First-principles data

Calculations on V₃HfC (Pnma, orthorhombic) with DFT-r2SCAN yield a bulk modulus of 202 GPa.
Calculations on Cd₂FeTi₂ (I4/mmm, tetragonal) with DFT-r2SCAN (remark: the magnetic order is undecided) yield a largest atomic moment of 2.09 μB, a magnetisation of 0.00 T, a size of the spin polarisation at Fermi level of 0.00 % and a lead of parallel spins over the best other order of -1 meV per magnetic atom.
With DFT-HSE06, we obtain for GdHf₁₆PN₃₆C₉ (P3, trigonal) a calculated band gap of 3.1 eV.
With DFT-r2SCAN, we obtain for Ta₂Al₂LaSr₃O₁₂ (P-4m2, tetragonal) a volume of 12 Å³/atom.
Calculations on Zn₂Pd₃Ti (P2/m, monoclinic) with DFT-r2SCAN yield a bulk modulus of 159 GPa.
With DFT-r2SCAN, we obtain for Mo₂RuIn₁₇SbO₃₆ (P1, triclinic) a shear modulus of 69 GPa and a Young's modulus of 182 GPa.
With r2SCAN+rVV10, we obtain for the (111) surface of NaSiSe2 (P2/m) a surface energy of 0.3 J/m2.
With r2SCAN+U, we obtain for CdMn₁₂Al₇Si₁₁O₄₈As (P1, triclinic) a bulk modulus of 169 GPa.
Calculations on Cu₂Fe₁₃Si₄ (Cmcm, orthorhombic) with DFT-r2SCAN yield a net moment of 1.6 μB/atom.
With DFT-r2SCAN, we obtain for Au₁₁AgCu₁₀Pd₂ (P4/mmm, tetragonal) a density of 14.61 g/cm³, an energy above competing phases of 8 meV/atom, a cohesive energy of 3.73 eV/atom and a states at Fermi level of 0.27 per eV per atom.
Calculations on Ga₂₃Ge₂As₁₁P₁₂ (P3m1, trigonal) (NSP calculation) with DFT-HSE06 yield a density of 4.70 g/cm³.
With DFT-r2SCAN, we obtain for Os₂WNb₅ (01-12) (R-3m, rhombohedral) a surface energy of 3.2 J/m2.